DFT results

Task: estimate the HSE06 hybrid DFT result for Ta on Hf's site in monoclinic HfO2 [P21/c] (charge -1, spin 1, about C1 symmetry, nucleus: O with 3 Hf at 2.12 to 2.21 Å and 1 Ta at 2.24 Å, 2.24 Å from the atom with the most spin).
Answer: p-orbital spin population in the atom's PAW sphere 0.004 electrons

Task: estimate the HSE06 hybrid DFT result for Si on Ga's site next to interstitial F in InGaZnO4 [P2/m] (Ga and Zn ordered in rows, charge +1, spin 1/2, about C1 symmetry, nucleus: O with 1 Ga at 1.82 Å and 1 Zn at 2.00 Å, with the most spin) (remark: a lower, rearranged state exists).
Answer: p-orbital spin population in the atom's PAW sphere 0.532 electrons

Task: estimate the HSE06 hybrid DFT result for a C_Al-H_i pair in alpha-Al2O3 (charge +1, spin 1/2, about C1 symmetry, nucleus: O with 1 C at 1.38 Å and 3 Al at 1.97 to 2.17 Å, 1.38 Å from the atom with the most spin) (remark: this charge is never the stable one).
Answer: p-orbital spin population in the atom's PAW sphere 0.045 electrons

Task: estimate the HSE06 hybrid DFT result for Fe on Si's site in alpha-quartz SiO2 [P3221] (charge -2, spin 2, about C2 symmetry, nucleus: O with 1 Si at 1.56 Å and 1 Fe at 1.95 Å, 1.95 Å from the atom with the most spin, mean of 2 alike).
Answer: p-orbital spin population in the atom's PAW sphere 0.032 electrons

Task: estimate the HSE06 hybrid DFT result for Ga on Sn's site in rutile SnO2 [P42/mnm] (charge +1, spin 1, about C2v symmetry, nucleus: O with 1 Ga at 1.98 Å and 2 Sn at 2.09 Å, 2.8 Å from the atom with the most spin, mean of 2 alike).
Answer: p-orbital spin population in the atom's PAW sphere 0.043 electrons

Task: estimate the HSE06 hybrid DFT result for interstitial C in β-Ga2O3 [C2/m] (charge +3, spin 1/2, about Cs symmetry, nucleus: O with 1 C at 1.35 Å and 1 Ga at 1.96 Å, 1.35 Å from the atom with the most spin) (remark: this charge is never the stable one).
Answer: p-orbital spin population in the atom's PAW sphere 0.040 electrons

Q: What does HSE06 hybrid DFT give for a vacancy of Si next to interstitial O in beta-Si3N4 [P63/m] (charge +3, spin 1/2, about C1 symmetry, nucleus: N with 2 N at 1.35 to 1.36 Å and 1 O at 1.37 Å, part of the defect and with the most spin)?
A: The p-orbital spin population in the atom's PAW sphere is 0.356 electrons.

Task: estimate the HSE06 hybrid DFT result for Ga_i in wurtzite GaN [P63mc, No. 186] (charge +2, spin 1/2, about C3v symmetry, nucleus: N with 4 Ga at 1.94 to 1.95 Å, 4.91 Å from the atom with the most spin, mean of 3 alike).
Answer: p-orbital spin population in the atom's PAW sphere 0.005 electrons

Q: What does HSE06 hybrid DFT give for C_N in w-AlN (charge +1, spin 1, about C1 symmetry, nucleus: N with 4 Al at 1.87 to 1.90 Å, 3.05 Å from the atom with the most spin)?
A: The p-orbital spin population in the atom's PAW sphere is 0.043 electrons.

Q: What does HSE06 hybrid DFT give for a vacancy of Y in cubic Y2O3 [Ia-3] (charge +2, spin 3/2, on the Y site with 6 O at a mean 2.28 Å, about C2 symmetry, nucleus: O with 3 Y at 2.17 to 2.23 Å, 3.13 Å from the atom with the most spin, mean of 2 alike) (remark: the state is in doubt; the ground state is unsure)?
A: The p-orbital spin population in the atom's PAW sphere is 0.049 electrons.

Task: estimate the HSE06 hybrid DFT result for Al_Si in sinoite (Si2N2O) (charge 0, spin 1/2, about C1 symmetry, nucleus: N with 2 Si at 1.76 Å and 1 Al at 1.93 Å, with the most spin).
Answer: p-orbital spin population in the atom's PAW sphere 0.500 electrons

Task: estimate the HSE06 hybrid DFT result for C_O in monoclinic ZrO2 [P21/c, No. 14] (charge -1, spin 1/2, on the O site with 4 Zr at a mean 2.21 Å, about C1 symmetry, nucleus: O with 3 Zr at 2.05 to 2.17 Å, 2.96 Å from the atom with the most spin) (remark: this charge is never the stable one).
Answer: p-orbital spin population in the atom's PAW sphere 0.016 electrons